1. Zr₂PtAl (space group Amm2, no. 38): r2SCAN meta-GGA plasma frequency 3.67 eV, rms Fermi velocity 3.25 ×10⁵ m/s, resistivity times mean free path 12.8 ×10⁻¹⁶ Ω m², lowest plasma frequency 2.97 eV, highest plasma frequency 4.49 eV, resistivity times mean free path along best axis 9.23 ×10⁻¹⁶ Ω m²
2. Na₃TlO₂ (space group Pnma, no. 62): r2SCAN meta-GGA bulk modulus 42 GPa
3. HfZrO₄ (space group P2₁, no. 4): r2SCAN meta-GGA quadrupole coupling size (Zr) 17.4 MHz, highest NQR line (Zr) 4.65 MHz
4. Tl₃La₂CeTe₆ (space group C2/m, no. 12): r2SCAN+rVV10 electron mass (at 3° from a) 11 m_e, electron mass (along b) 12 m_e, electron mass (at 3° from the normal to the ab plane) 33 m_e
5. K3NpPu3S8 (space group R-3m): HSE06 hybrid DFT calculated band gap 1.86 eV
6. SrMgF4 (space group Cmc21): r2SCAN meta-GGA field gradient Vzz (Sr) 8.78 ×10²¹ V/m², field gradient's asymmetry (Sr) 0.23, quadrupole coupling size (Sr) 64.7 MHz, highest NQR line (Sr) 10.7 MHz, field gradient Vzz (Mg) -0.168 ×10²¹ V/m², field gradient's asymmetry (Mg) 0.26
7. SrCu₂Ga (space group R3̄m, no. 166): r2SCAN meta-GGA mean Bader charge (Sr) 1.35 e, mean Bader charge (Cu) -0.51 e, mean Bader charge (Ga) -0.33 e
8. Mo₃Te₂Se₄ (space group P6̄m2, no. 187): r2SCAN+rVV10 gap slope with pressure 18.7 meV/GPa, calculated gap slope with log volume -0.62 eV, calculated least direct gap slope with log volume -1.82 eV, hydrostatic bulk modulus 33.0 GPa
9. La₅Si₂As (space group I4/mcm, no. 140): r2SCAN meta-GGA calculated band gap 0.00 eV
10. EuFe₄Cm₃O₁₂ (space group Pm, no. 6): r2SCAN+U net moment 13 μB per formula unit, magnetisation 0.64 T
11. SrPb₅Br₁₂ (space group C2/m, no. 12): r2SCAN+rVV10 shifted to the HSE06 gap refractive index at 589 nm (perpendicular to the ab plane) 2.14, refractive index at 589 nm (along b) 2.24, refractive index at 589 nm (along a) 2.24
12. ZrAg₄Zn₅ (space group P4/mmm, no. 123): r2SCAN meta-GGA formation energy -0.09 eV/atom